First-principles data

W₄S₅Se₃ (Pm, monoclinic) by BEEF-vdW (remark: doubtful: it relaxed to a cell whose proportions differ from the given one's by over 8%) -> cell volume per atom 22 A^3/atom
FePb (P6/mmm, hexagonal) by r²SCAN+SOC -> density of states within about 0.2 eV of the Fermi energy 0.546 states/eV per atom, largest on-site spin moment 2.849 Bohr magnetons, maximum on-site orbital magnetic moment (absolute value) 0.085 Bohr magnetons